First-principles data

formula	space group	functional	result
Sc3NiZn8	R3m, No. 160	r²SCAN	shear modulus of elasticity 52.6 GPa; Young modulus 133 GPa; Poisson's ratio 0.26; density 6.37 g cm⁻³; inverse volume compressibility 94.1 GPa; AU 0.10
C13H15N3O3	Cc	r²SCAN+rVV10 shifted to the HSE06 gap	RI (long-wavelength limit) 1.78; ion-clamped dielectric constant 3.18; n(589 nm) 1.84; long-wavelength refractive-index anisotropy 0.328; birefringence Δn at 589 nm 0.379; Abbe number Vd 20
Zr2MnRu	Fm-3m, No. 225	r²SCAN	Zr 4d electron count per atom (filled states) 3.1; occupied Zr 4d band center relative to the Fermi level -2.32 eV; Mn 3d electron count per atom (filled states) 5.7; occupied Mn 3d band center relative to the Fermi level -2.70 eV; Ru 4d electron count per atom (filled states) 7.4; occupied Ru 4d band center relative to the Fermi level -2.60 eV
SrPd3Rh4O12	Im-3, No. 204	r²SCAN	shear modulus of elasticity 81.4 GPa; Young modulus 218 GPa; Poisson's ratio 0.34; density 7.79 g cm⁻³; inverse volume compressibility 231 GPa; AU 0.00
Mg4Hf	I4/mmm	r²SCAN	reflectance at a wavelength of 450 nm 77 %; reflectance at a wavelength of 550 nm 77 %; reflectance at a wavelength of 633 nm 66 %; reflectance at a wavelength of 650 nm 67 %
Y4PdC2	Cmcm	r²SCAN	electric field gradient (EFG) Vzz at palladium nuclei -5.88 ×10²¹ V/m²; Pd-site field-gradient asymmetry parameter 0.04; magnitude of CQ(Pd) 93.8 MHz; highest nuclear quadrupole resonance frequency of palladium 28.1 MHz; electric field gradient (EFG) Vzz at carbon nuclei 0.38 ×10²¹ V/m²; C-site field-gradient asymmetry parameter 0.82
Y2MnCo	Amm2, No. 38	r²SCAN	calculated electronic band gap 0.00 eV
Ca3Ag8	C2/m, No. 12	r²SCAN	⟨q_Bader⟩(Ca) 1.41 e; ⟨q_Bader⟩(Ag) -0.53 e
C2H8N4O4Se	P-1, No. 2	r²SCAN+rVV10	elastic stiffness C11 64.8 GPa; elastic stiffness C12 10.0 GPa; elastic stiffness C13 30.6 GPa; elastic stiffness C22 22.8 GPa; elastic stiffness C23 12.2 GPa; elastic stiffness C33 38.5 GPa
RbUCl5	C2/c, No. 15	r²SCAN+U	magnetization M 0.00 μB/atom
BiCoSeO6	P-31c, No. 163	HSE	calculated electronic band gap 3.05 eV
AgGaSnS4	I-4, No. 82	r²SCAN+rVV10	electron density-of-states effective mass 0.26 mₑ; Nc at 300 K 3.3e+18 cm^-3; energy distance from the lowest conduction band to the next 1.58 eV; effective mass of a hole (m*h) 2.1 mₑ; density-of-states mass md* for holes 9.3 mₑ; valence band effective density of states Nv at 300 K 7.1e+20 cm^-3
IrSe2F	C2/m	HSE	calculated Eg^dir 1.42 eV; calculated band gap in the presence of spin-orbit coupling 1.13 eV; calculated Eg^dir (with SOC) 1.39 eV
LaYSbTe	R3m, No. 160	r²SCAN+rVV10	DOS(EF) 0.42 per eV per atom
W3CrB2	Fmm2	r²SCAN	cell volume per atom 11.7 A^3/atom
Ba2MgPt	R3m, No. 160	r²SCAN+rVV10	Ba 5p electron count per atom (filled states) 6.0; occupied Ba 5p band center relative to the Fermi level -14.41 eV; Pt 5d electron count per atom (filled states) 9.5; occupied Pt 5d band center relative to the Fermi level -3.06 eV
SrIn2Sn3	C2/c, No. 15	r²SCAN	ρλ along the worst axis 23.5 ×10⁻¹⁶ Ω m²
strontium nitride	R-3c, No. 167	r²SCAN+SOC	energy separation of the spin-split valence bands 0.00 meV; spin-splitting coefficient αVB 0.00 eV Å; energy separation of the spin-split conduction bands 0.00 meV; CB spin-splitting coefficient α 0.00 eV Å
Mg3Pt2Ge3	Cmcm, No. 63	r²SCAN	reflectance at a wavelength of 450 nm 49 %; reflectance at a wavelength of 550 nm 51 %; reflectance at a wavelength of 633 nm 54 %; reflectance at a wavelength of 650 nm 54 %
KAmSe2	R-3m, No. 166	r²SCAN+rVV10	colour parameter L* 55; colour parameter a* -6; b* (CIELAB color) 10; C* (CIELAB color) 12
C2H6O6Zn	P21/c, No. 14	HSE	calculated electronic band gap 6.53 eV
Ce2Te7O17Cl2	P2/c, No. 13	r²SCAN+SOC	energy separation of the spin-split valence bands 0.00 meV; spin-splitting coefficient αVB 0.00 eV Å; energy separation of the spin-split conduction bands 0.00 meV; CB spin-splitting coefficient α 0.00 eV Å
CuPdCl4	P-1, No. 2	HSE	calculated Eg^dir 2.56 eV
Fr2ZnF4	I4/mmm, No. 139	r²SCAN	cell volume per atom 20.0 A^3/atom